Simulation summary

MoSTe (Cm), -1.5% uniaxial strain along [010]
functional: r2SCAN+D3(BJ)
a-axis length: 13.93 Å
cell parameter along the b axis: 3.300 Å
cell length c: 10.08 Å
D_calc: 6.487 g/cc
nearest-neighbor distance averaged over all atoms: 2.501 Å
shortest bond length from Mo to its first coordination sphere: 2.390 Å

trigonal HfW4Se10 (No. 164)
functional: rVV10
lowest q = 0 optical phonon frequency ν_opt (minus sign if imaginary): 12.67 cm⁻¹

orthorhombic ordered Ba0.75Ca0.25Te (No. 65)
functional: LDA
computed minimum direct band gap: 1.229 eV

ScZrN (P3m1)
functional: GGA-PBEsol
⟨ρλ⟩ (orientational average): 20.73 10⁻¹⁶ Ω m²
ab-plane ρ × λ: 18.66 10⁻¹⁶ Ω m²
c-axis resistivity–mean free path product: 26.63 10⁻¹⁶ Ω m²
Poisson's ratio (Hill): 0.353

triclinic YZr4O9 (No. 1), at a pressure of 2.5 GPa
functional: PET-OMat-S (machine-learned potential)
lowest q = 0 optical phonon frequency ν_opt (minus sign if imaginary): 104.9 cm⁻¹

chalcopyrite-type ZnSnSb2, ε_[110] = -2%, uniaxial
functional: r²SCAN
energy relative to the unstrained structure: 3.039 meV atom⁻¹
uniaxial stress (tension positive): -1.548 GPa

Rb2KBr3 (P-3m1)
functional: r²SCAN
lowest q = 0 optical phonon frequency ν_opt (minus sign if imaginary): 48.77 cm⁻¹

tetragonal ordered SrSe0.5Te0.5 (No. 123)
functional: HSE06
remark: doubtful: it includes the strain energy of another functional's geometry
formation energy: -2.07 eV/atom

trigonal Co2PbGe2 (No. 164)
functional: SCAN+rVV10
formation energy: 0.22 eV/atom

SrCa3TeS3 (Amm2)
functional: PET-MAD-S 1.6 (machine-learned potential)
aggregate shear-wave velocity VS: 3.176 km s⁻¹
Debye characteristic temperature from elastic data: 351.0 K

tetragonal Sc3Pd2Zn (No. 123)
functional: rev-vdW-DF2
remark: doubtful: the average over energy may be far from the value at the Fermi level itself, and can even change the other way
DOS near EF (about ±0.2 eV): 0.652 states/eV per atom

tetragonal In2GeTe (No. 122)
functional: SG4
formation energy: -0.05 eV/atom

CsHS (P21/m)
functional: r2SCAN+D3(BJ)-ATM
volume: 30.3 Å³ per atom

orthorhombic ordered In0.4Al0.4Ga0.2P0.8As0.2 (No. 44)
functional: HSE06
computed Eg: 2.00 eV

CdZnSi2SbP3 (P1), at 2 GPa
functional: HSE06
remark: without LO-TO splitting
highest-frequency Γ mode without LO–TO splitting: 497 cm⁻¹

rhombohedral KIrS2 (No. 160), +3% strain along [0001], no Poisson relaxation
functional: GW (G0W0@HSE06)
computed Eg: 2.45 eV

HfCuNi3Zn (R3m)
functional: r²SCAN
volume: 12.7 Å³ per atom

hexagonal Mn3Pb (No. 194)
functional: PET-OMat-S (machine-learned potential)
bulk modulus K: 164 GPa

monoclinic Al2BNP2 (No. 8)
functional: r²SCAN
hole effective mass mh* harmonically averaged over directions: 0.393 m0

orthorhombic TaIrCu (No. 44)
functional: SevenNet-0 (machine-learned potential)
lowest q = 0 optical phonon frequency ν_opt (minus sign if imaginary): 85.18 cm⁻¹

tetragonal Zn3CoN (No. 123)
functional: LDA
total magnetic moment per atom: 0.09 Bohr magnetons per atom

tetragonal Sr2PdAgN (No. 123)
functional: GGA-PBEsol
volume: 21.8 Å³ per atom

tetragonal V2WRh (No. 123)
functional: OFR2
remark: doubtful
average band velocity magnitude at EF: 2.414 10⁵ m/s

Rb2LiTlCl6 (Fm-3m)
functional: r²SCAN
D_calc: 3.629 g/cc
nearest-neighbor distance averaged over all atoms: 2.774 Å
a-axis length: 10.29 Å
mean distance d_avg of the 12 nearest atoms from the Rb site: 3.637 Å